Computed values

At the DFT-r2SCAN level, Sr2Pt3 [No. 71] shows a shear modulus of 37.1 GPa, a Young's modulus of 98.3 GPa, a ν of 0.32, a mass per unit volume of 11 g/cm^3, a B of 89.4 GPa and a universal anisotropy index A^U of 1.5. According to DFT-r2SCAN, Y3FeGa3Ge2 [No. 189] has a mean Y Bader volume of 15.8 Å³, a mean Fe Bader volume of 16.9 Å³, a mean Ga Bader volume of 19.2 Å³ and a mean Ge Bader volume of 26.5 Å³. According to r2SCAN+rVV10, Rb3Nd2PmS6 [C2/m] has a 4p-projected electron count per Rb site in the occupied bands of 6.0, an occupied Rb 4p band center relative to the valence band maximum of -9.94 eV, a 5d-projected electron count per Nd site in the occupied bands of 1.8, a 5d-projected electron count per Pm site in the occupied bands of 1.8, a 3p-projected electron count per S site in the occupied bands of 4.9 and an occupied S 3p band center relative to the valence band maximum of -1.22 eV. At the r2SCAN+SOC level, GeO2 [P1] shows a magnitude of the valence-band spin splitting of 0.00 meV and a CB spin splitting of 0.00 meV. According to DFT-r2SCAN, BaGaON [No. 29] has a shortest Ga–N bond length of 1.91 Å, a shortest Ga–O bond length of 1.95 Å and a shortest Ba–O bond length of 2.65 Å. At the DFT-r2SCAN level, Pu3HfO7 [Cmcm] shows a spin contribution to the total magnetic moment with SOC of 13.56 μB per formula unit. According to DFT-r2SCAN, FeRh2Zn [No. 123] has a principal EFG component Vzz at the Fe site of 2.01 ×10²¹ V/m², a η of the EFG at Fe of 0.00, a principal EFG component Vzz at the Rh site of -2.11 ×10²¹ V/m², a η of the EFG at Rh of 0.00, a principal EFG component Vzz at the Zn site of -0.24 ×10²¹ V/m² and a η of the EFG at Zn of 0.00. At the r2SCAN+SOC level, YHfCo10 [No. 47] shows a magnetocrystalline anisotropy K of 2.80 MJ/m³, a magnetic anisotropy energy (MAE) of 0.28 meV per magnetic atom, a μ₀H_K of 6.3 T, a magnetic hardness parameter of 1.68, a theoretical (BH)_max of 249 kJ/m³ and a spin magnetization of 1.12 T. At the r2SCAN+U level, LiCdPuO5 [No. 15] shows an average QTAIM charge of Li of 0.91 e, an average QTAIM charge of Cd of 1.35 e, an average QTAIM charge of Pu of 2.80 e and an average QTAIM charge of O of -1.01 e. At the DFT-r2SCAN level, the Mössbauer hyperfine parameters of 119Sn in Pt6SnTe2 [No. 107] shows an isomer shift (IS) at the Sn site relative to CaSnO3 or SnO2 of 1.26 mm/s, a Mössbauer quadrupole splitting of tin of 0.11 mm/s, a principal EFG component Vzz at the Sn site of -1.31 ×10²¹ V/m² and a η of the EFG at Sn of 0.00. At the DFT-r2SCAN level, Ir3Pt [P4/mmm] shows a 5d-projected electron count per Ir site in the occupied bands of 7.8, a centroid of the occupied Ir 5d PDOS (EF = 0) of -3.87 eV, a 5d-projected electron count per Pt site in the occupied bands of 8.9 and a centroid of the occupied Pt 5d PDOS (EF = 0) of -4.06 eV. According to DFT-r2SCAN, Pd3Cu2Au2 [No. 12] has an interband contribution to ε2 at 0.5 eV of 55, an interband contribution to ε2 at 0.75 eV of 46, an interband contribution to ε2 at 1 eV of 38, an interband contribution to ε2 at 1.25 eV of 29, an interband contribution to ε2 at 1.5 eV of 24 and an interband contribution to ε2 at 2 eV of 16. According to r2SCAN+U+rVV10, FeUCl6 [C2/m] has a hole eff. mass (in-plane) of 16 m_e, a hole density-of-states effective mass of 13 m_e, a Nv at 300 K of 1.2e+21 cm^-3, an energy offset ΔE to the next same-spin valence band of 0.00 eV and an energy distance to the opposite-spin VBM of 1.38 eV. According to DFT-r2SCAN, MgMn3Ru3P4 [P-6m2] has a mean Mg Bader volume of 5.5 Å³, a mean Mn Bader volume of 10.1 Å³, a mean Ru Bader volume of 16.3 Å³ and a mean P Bader volume of 16.0 Å³. At the r2SCAN+rVV10 level, USnTe4 [No. 36] shows a μ0M of 0.12 T. According to DFT-r2SCAN, Ti4FeCo3 [No. 123] has a shortest Ti–Co bond length of 2.58 Å and a shortest Ti–Fe bond length of 2.58 Å.